formula & symmetry & theory & result \\
\hline
MgNi3In2 & Cmmm & r2SCAN & ρλ figure of merit along the worst transport axis 9.59 ×10⁻¹⁶ Ω m² \\
ZrUFrTe$_{5}$ & Pmma & r²SCAN+rVV10 & current spin polarization -43 % \\
C$_{15}$H$_{12}$BrClN$_{2}$O$_{3}$ & Cc & r²SCAN+rVV10 & V/N 10.5 Å^3/atom \\
PdCaF$_{6}$ & P-31c & r2SCAN & Pd 4d PDOS per atom integrated over occupied states 7.5; occupied Pd 4d band center relative to the valence band maximum -3.31 eV; F 2p PDOS per atom integrated over occupied states 5.6; occupied F 2p band center relative to the valence band maximum -2.55 eV \\
UMgK$_{2}$S$_{4}$ & P2/m & r²SCAN+rVV10 & electron band mass 3.40 m₀ \\
VTlAsI$_{6}$ & P312 & r²SCAN+U+rVV10 shifted to the HSE06 gap & computed absorption edge offset above E$_{g}$ 0.13 eV; direct absorption onset at α = 10 μm⁻¹ 3.00 eV; direct absorption coefficient at 589 nm 0.00 per μm; ideal solar cell efficiency for a 0.5 μm thick absorber with direct absorption only 13.9 % \\
PbNa$_{4}$Cl$_{6}$ & Cmcm & r2SCAN & electron band mass 1.90 m₀ \\
In$_{4}$Cu$_{2}$Sr$_{3}$ & C2/m & r2SCAN & Cu 3d PDOS per atom integrated over occupied states 9.8; DOS-weighted average of E − E$_{F}$ over occupied Cu 3d states -2.54 eV; In 5s PDOS per atom integrated over occupied states 1.4; DOS-weighted average of E − E$_{F}$ over occupied In 5s states -5.31 eV; In 5p PDOS per atom integrated over occupied states 2.7; DOS-weighted average of E − E$_{F}$ over occupied In 5p states -1.66 eV \\
KFe$_{2}$HSe$_{4}$O$_{12}$ & P2 & r²SCAN+U & elastic modulus c$_{46}$ -3.5 GPa \\
C20H24Cl2N8Ru & I4 & r²SCAN+rVV10 & V/N 9.9 Å^3/atom \\
Cs2KYbBr6 & Fm-3m & r²SCAN+rVV10 & Cs 5p PDOS per atom integrated over occupied states 6.0; occupied Cs 5p band center relative to the valence band maximum -6.73 eV; K 3p PDOS per atom integrated over occupied states 6.0; occupied K 3p band center relative to the valence band maximum -11.49 eV; Yb 5d PDOS per atom integrated over occupied states 2.0; Yb 4f PDOS per atom integrated over occupied states 13.2 \\
NaBiWO4(SO4) & I-4 & r2SCAN & computed smallest direct gap 4.32 eV; computed band gap with SOC 3.35 eV \\